DFT results

dielectric-dependent range-separated hybrid r2SCAN predicts that substrate-free 1L h-BN with one adsorbed Sn atom has a thermodynamically stable charge state with the Fermi level at mid-gap of 0.00 e, an upper limit of the stable charge-state range of 1 e and a lower end of the range of stable charges of -1 e. r2SCAN+rVV10 with PBEsol's Born charges and ε∞ predicts that TiO2 (anatase, 8 f.u.) with 4 of the Ti sites occupied by In and 2 of the O sites vacant (space group C2/m, lowest-energy configuration sampled, fully relaxed at zero pressure, a ≤ b in the parent anatase frame, single domain, strain held fixed, 0 K) (remark: this method missed its lab check; the anatase cell is partly reconstructed) has a dielectric constant along c between fields of ±1 MV/cm of 15.8, an induced polarization along c at 1 MV/cm of 1.31 μC cm⁻² and a c-axis energy storage density (ESD) at 1 MV/cm of 0.65 J/cm³. RPBE predicts that a single Ni adatom on clean NiAl(110) (remark: the same calculation in r2SCAN+rVV10 missed its lab check on metal adatoms) has an atomic adsorption energy with respect to the isolated atom (negative means binding) of -3.236 eV. DFT (PBEsol) gives substitutional Ni on the Al sublattice paired with a single Al vacancy in Al3Ni [Pnma] (remark: the same calculation in r2SCAN missed its lab check on diffusion in compounds; its lowest form is Ni vacancy plus 2 × Ni on Al's site; a lower path may exist) an activation energy for migration along [100] of 1.11 eV, a sum of defect formation energy and migration barrier along a, stoichiometric crystal at 300 °C of 3.45 eV, a diffusion barrier along [100] with the lowest metastable state along the pathway as the energy zero of 0.86 eV, a migration barrier along b of 1.24 eV, a b-axis diffusion activation energy, E_f + Em, stoichiometric crystal at 300 °C of 3.58 eV and a b-direction migration barrier Em (reference: lowest metastable intermediate on the path) of 1.07 eV. r2SCAN meta-GGA gives the recoil ejection of Cl from the surface of initially bare TiN(100), then modified (added Cl: 5.6 per nm²) (kick along the outward normal to the Cl atom, which has 1 Cl-Ti bond to the surface and is outermost, 0.71 nm² cell at 0 K) an initial length of the Cl–Ti bond to the surface of 2.25 Å, a Bader charge on the kicked Cl atom before the kick of -0.57 e and a mean partial charge from Bader analysis on the titanium attached to it before momentum transfer of 1.93 e. r2SCAN meta-GGA gives a Zn atom (bonded to 5 O; 2.86 Å from the defect) at interstitial H (charge -1; as a hydroxyl; nearest metals Ga at 2.4 Å, Ga at 2.6 Å, Zn at 2.9 Å, In at 2.9 Å and Zn at 3.0 Å) in amorphous InGaZnO4 (a-InGaZnO4) (remark: such values missed their lab check; a learned potential made the glass; it may ionize in a larger cell; metals trap two of the electrons, and in HSE06 such forms are almost never as stable as charge +1; includes a lasting rearrangement of the glass) a ⁶⁷Zn quadrupole coupling constant (C_Q) of -17.2 MHz and a quadrupolar asymmetry parameter ηQ of 0.40. HSE06 ΔSCF on r2SCAN+rVV10 geometries gives a C atom (in C6H18N3Zr; bonded to 3 H and N; one of 6 alike) of the adsorbed product of the step O-H* + Zr(NMe2)4 → O-Zr(NMe2)3* + HNMe2 on α-cristobalite SiO2 (101) with silanol number αOH = 4.9 nm⁻² (single silanols) (θ = 0.61 nm⁻²) (remark: its lab check passed, but had no case like this; the product may have lower forms) a C 1s core ionization energy (relative to the vacuum level of the surface with no adsorbate, calibrated using one experimental peak) of 290.70 eV. B2GP-PLYP-D3(BJ)//ωB97X-D3(BJ) gives the gas-phase ion-pair formation e⁻ + Hf(NMe2)3(NEtMe) → Hf(NMe2)2(NEtMe)⁺ + NMe2⁻ + e⁻ (remark: not checked against measurements) a 0 K thermochemical threshold energy of 8.88 eV. PBEsol on r2SCAN geometries gives the superlattice intrinsic stacking fault on (111) in Al3Sc [Pm-3m] (with a shift of 1/3[-1-12], under 3% tensile strain along the plane's normal, counting the work against that constant stress) (remark: the same calculation in r2SCAN missed its lab check) a fault energy per unit area of 249 mJ/m². rev-vdW-DF2 predicts that the reaction 2 TaBr5(g) + 13/3 [Al(CH3)2Cl]2(g) → Ta2Al(s) + 13/3 Al(CH3)Cl2(g) + 10/3 AlBr3(g) + 13 CH3(g) (remark: this method missed its lab check, putting depositions too far uphill) has a reaction energy without zero-point or thermal corrections of 26.80 eV, a thermodynamic driving force as ΔG of reaction at 200 °C, each gas at 1 bar of 15.07 eV, a thermodynamic driving force as ΔG of reaction at 300 °C, each gas at 1 bar of 12.94 eV and a thermodynamic driving force as ΔG of reaction at 400 °C, each gas at 1 bar of 10.85 eV. PBE0-D3(BJ)/SMD//B3LYP-D4 predicts that aq. H2O2 oxidation of Si(GeH3)2(OH)-GeH3 (Si-Ge bond, SiGe cluster model) (pathway other than the lowest located, oxidation via two or more elementary steps, 3 additional waters treated explicitly, 1 molar etchant) (remark: this method missed its lab check; ωB97M-V's barriers for Ge and SiGe are far above those from measured etch rates) has a free energy of activation ΔG_act (25 °C, max. rise from reactants or any prior minimum) of 83.6 kJ mol⁻¹. r2SCAN+rVV10//rev-vdW-DF2 predicts that RhCl(CO)* -> Rh(CO)* + Cl* on RhSi(011) with the MnP structure, Si-terminated, in the b < a < c setting (remark: this method puts whole depositions too far uphill) has a reaction energy for separately adsorbed reactants and products of -0.21 eV. transition-state theory on rev-vdW-DF2//r2SCAN+rVV10 gives the reaction triazole → C2H3N3* (with its ring open; triazole = 1,2,4-triazole) on pristine W(110) (1.13 nm² supercell, gas pressure 10 Pa) (remark: this method missed its lab check on sticking probabilities; with estimated vibrations) a log10 of the first-order rate constant for reaction of the adsorbed species, in s⁻¹, at 250 °C of 12.4. DFT-LDA predicts that wurtzite ZnO with 8.33% Ca on the cation sublattice ((0001) film, -2% biaxial strain, one Zn44Ca4O48 SQS) (remark: not checked against measurements) has a thickness-extensional coupling factor squared, k_t² of 5.9 %. HSE06-D3(BJ)//r2SCAN+rVV10 predicts that the reaction Ge2H6(g) → Ge2H5* + H* (dissociative adsorption) at two bonded surface atoms (bare Si and bare Si) on otherwise H-covered Si(110) (1.25 nm² cell) (remark: r2SCAN+rVV10 missed its lab check on barriers; other bonds change too; the product isn't quite the equation's) has a reverse activation energy of 1.24 eV. transition-state theory on r2SCAN+rVV10 predicts that the reaction MoCp2H2 → MoH(C5H5)2* + H* (MoCp2H2 = bis(cyclopentadienyl)dihydridomolybdenum) on pristine Co(0001) (0.84 nm² supercell, gas pressure 10 Pa) (remark: this method missed its lab check on sticking probabilities; crowded by its periodic images; the adsorbed molecule has a nearly broken bond) has an Arrhenius Ea of the reaction from the adsorbed state at 250 °C of 0.24 eV, a log10 of the prefactor of the reaction from the adsorbed state in s⁻¹ at 250 °C of 12.9 and a log10 of the first-order rate constant for reaction of the adsorbed species, in s⁻¹, at 250 °C of 10.6.